Computed values

Within DFT-PBEsol, TiMoN in P3m1 is found to have a bulk modulus of 247 GPa.
LiAg2Ge in Fm-3m (on the lattice of LiCu2Ge) was studied in AM05, where its density of states within about 0.2 eV of the Fermi level equals 0.194 states/eV per atom and its mean Fermi velocity equals 12.76 10⁵ m/s.
Ga2AlP2As in P3m1 was studied in DFT-PBEsol (remark: doubtful), where its electron effective mass equals 0.37 electron masses.
Within DFT-r2SCAN, OsO2 in P42/mnm is found to have a density of states within about 0.2 eV of the Fermi level of 0.382 states/eV per atom.
Within PBEsol+D3(BJ), Ca2N in R-3m is found to have a density of states within about 0.2 eV of the Fermi level of 0.296 states/eV per atom and a mean Fermi velocity of 4.677 10⁵ m/s.
VMoN2 in Imm2 was studied in DFT-PBEsol, where its density equals 7.940 g/cm³, its mean distance to the nearest neighbour equals 2.099 Å, its lattice constant a equals 2.791 Å, its lattice constant b equals 5.435 Å, its lattice constant c equals 4.823 Å and its mean distance from the Mo site to its 6 nearest neighbours equals 2.109 Å.
Within DFT-r2SCAN, Ta2WCN2 in P3m1 is found to have a bulk modulus of 368 GPa.
cubic BP (at 3 GPa) was studied in DFT-PBEsol, where its hole mass (harmonic mean over directions) equals 0.277 m_e.
Within PBEsol on HSE06 bands+SOC, CdZnSe2 in P-4m2 is found to have an electron mobility at 300 K (mean over directions) of 752.7 cm²/(V s), an electron mobility at 300 K (in the basal plane) of 758.2 cm²/(V s), an electron mobility at 300 K (along c) of 741.8 cm²/(V s), an electron mobility at 300 K (along the stress) of 741.8 cm²/(V s), an electron mobility at 300 K (across the stress, on average) of 758.2 cm²/(V s) and a hole mobility at 300 K (mean over directions) of 69.28 cm²/(V s).
rock-salt TiN in Fm-3m was studied in DFT-r2SCAN, where its density of states within about 0.2 eV of the Fermi level equals 0.409 states/eV per atom, its mean Fermi velocity equals 7.266 10⁵ m/s, its Drude plasma energy (mean over directions) equals 7.862 eV and its resistivity times mean free path, ρλ (mean over directions) equals 6.006 10⁻¹⁶ Ω m². In the lab, it shows a plasma energy of 7 eV.
VAlNAs in P3m1 was studied in PW91, where its magnetic moment equals 0.5 μB per atom.
Within DFT-PBEsol, ZrHfC2 in P-6m2 is found to have a volume of 15 Å³ per atom.